Computed values

Crystal	Symmetry	System	Method	Remark	Result
reaction Ru(acac)2(CO)2(g) + 5 O2(g) → Ru(s) + 4 CO2(g) + 8 CO(g) + 7 H2(g)	-	acac: acetylacetonate	CCSD(T) with measured sublimation enthalpies	-	298 K reaction enthalpy -14.20 eV
Al(C2H5)2Cl + Zn(C2H5)2 → Al(C2H5)3 + Zn(C2H5)Cl (gas-phase ligand exchange)	-	-	PBE0-D3(BJ)//ωB97X-D3(BJ)	not checked against measurements; the saddle lies below the separated products	H(TS) − H(separated reactants) at 298 K on the singlet (S = 0) surface -13.8 kJ/mol
amorphous indium gallium zinc oxide with an atomic ratio of In:Ga:Zn = 4:1:1	-	O atom (neighbours In at 2.06 Å (which has 5 O), Zn at 2.13 Å (5 O), In at 2.15 Å (6 O), In at 2.29 Å (7 O)), defect-free, quenched sample 7	DFT-r2SCAN	not checked against measurements; a learned potential made the glass	initial-state contribution to the O 1s binding energy shift from the average over O atoms in the defect-free film -0.26 eV
restructured pre-fluorinated w-ZnO(10-10) carrying F, after O-to-F exchange of 0.7 O nm⁻² at 2 F per O removed	-	1.34 nm² cell	RPBE//r²SCAN+rVV10	-	vacuum level shift relative to the unmodified surface, referenced to the electrostatic potential deep in the slab 0.02 eV
interstitial In near a-SiO2 on a-InGaZnO4, model 2	-	0.6 Å into the amorphous SiO2 from interface 1, bonded to 6 O at charge +3, bonded to 6 O at charge +1	DFT-HSE06	one site in one model; one charge is only metastable; includes a wider rearrangement of the stack; not converged with the cell's size; this method missed its lab check	thermodynamic transition level ε(+3/+2) relative to the valence band maximum of amorphous InGaZnO4 3.03 eV; E_CBM(a-InGaZnO4) − ε(+3/+2) -0.41 eV; thermodynamic transition level ε(+3/+2) relative to the valence band maximum of amorphous SiO2 4.47 eV; E_CBM(a-SiO2) − ε(+3/+2) 3.00 eV
a single Na adatom on bare TiN(111), ending in Ti	-	-	RPBE	the same calculation in r2SCAN+rVV10 missed its lab check on metal adatoms; the program warned about an electronic state; the slab's magnetism may be an artefact	energy of adsorption from the free atom (negative for stable adsorption) -1.845 eV
W2N	#141	freestanding 0.38 nm (101) film, 6 atomic layers, both faces W-terminated and cut 0.94 Å above the next N/W layer	DFT-r2SCAN	-	optimized spacing between layers 1 and 2, counted from the top surface 0.686 Å; relaxed d_2,3 (top layer = 1, negative for inverted layer order) -0.292 Å; optimized spacing between layers 3 and 4, counted from the top surface 1.488 Å
ZrCl4 adsorbed on Si(100)-(2×1), with one Br on each dimer atom	-	coverage 0.85 per nm², intact	r²SCAN+rVV10	-	q_ads (Bader, net) -0.01 e; vacuum energy level shift on adsorption 0.17 eV
near-interfacial H_i defect in the a-SiO2/single-layer MoS2 heterostructure	-	0.4 Å into the monolayer MoS2 from interface 2, bonded to 1 O at charge +1, bonded to 1 S at charge -1	r²SCAN+rVV10	one site in one model; a metastable level in HSE06; the same calculation in HSE06 missed its lab check	Et − EV (0/-1, ML MoS2) 1.56 eV
Ru replacing Si at the (131) twin boundary of C54-type TiSi2	-	1.37 solute atoms per nm², with a the shortest axis and c the longest	r²SCAN + Landauer transport	this method missed its lab check on pure metals' clean boundaries; may not be converged	change in specific resistance relative to the clean grain boundary 0.1 fΩ m²; specific resistance (resistance × area) 2.04 fΩ m²; mean electron reflection probability 56.0 %; area-normalised Landauer conductance, G/A 0.2745 ×10¹⁵ S/m²
hydroxylated (-111) surface of monoclinic HfO2 with 2.3 terminal and 2.3 bridging OH groups per nm²	-	intact adsorbed NH, coverage 0.76 per nm²	r²SCAN on r²SCAN+rVV10 geometries	-	E_vac(with adsorbate) − E_vac(without adsorbate) -0.32 eV
GaSb	#216	in tension along [211], other stresses relaxed	DFT-r2SCAN	-	true stress at 1% tensile strain 0.88 GPa; true stress at 2.5% tensile strain 2.15 GPa; true stress at 5% tensile strain 4.16 GPa; true stress at 7.5% tensile strain 5.89 GPa; true stress at 10% tensile strain 7.40 GPa; true stress at 12.5% tensile strain 8.52 GPa
dimerized Ge(100) (2×1) fully covered by OH/H pairs, one per dimer, with the OH groups in line along one side of the row	-	C atom (in C5H2F6O2; bonded to H and 2 C) of reacted hexafluoroacetylacetone (enol) (turned into C5H3F6O3 (with OH from the slab, on Ge)), coverage 0.78 per nm²	r²SCAN ΔSCF on r²SCAN+rVV10 geometries	not checked against measurements; other products may be lower	C 1s binding energy shift vs. C bound to H and 2 C in gaseous hexafluoroacetylacetone -2.31 eV; initial-state part of the C 1s shift (relative to C bonded to H and 2 C in gaseous Hhfac) -0.87 eV; final-state (screening) part of the C 1s shift (relative to C bonded to H and 2 C in gaseous Hhfac) -1.44 eV
Si2N2O	#36	defect pair of a vacant nitrogen site and boron on the silicon site (Va_N–B_Si), in its lowest form at each charge	DFT-HSE06	the pair may not be bound; it may have changed its form; not checked against measurements	formation energy at -2% (001) biaxial strain relative to the unstrained crystal, charge state -2, Fermi level at the valence band maximum -311 meV
HI* → H* + I* on CO-precovered Mo(110) (12.5 CO/nm²)	-	1.12 nm² cell	rev-vdW-DF2	not checked against measurements	reaction energy for separately adsorbed reactants and products -1.29 eV
rhombohedral perovskite LaAlO3	-	strontium on the lanthanum site (Sr_La), in its lowest form at each charge	DFT-HSE06	rough, as the host's stress is far from linear; the supercell may bias an open shell's anisotropy; not checked against measurements	∂E^f/∂ε_biax, (001) plane, tensile ε > 0, q = +1, EF = VBM -51 meV/%; minimum ∂E_form/∂ε over orientations, uniaxial tension along [100] with lateral relaxation, charge state +1, Fermi level at Ev -35 meV/%; max. dE_f/dε over orientations (uniaxial stress ∥ [100], tensile ε > 0, q = +1, EF = E_VBM) 18 meV/%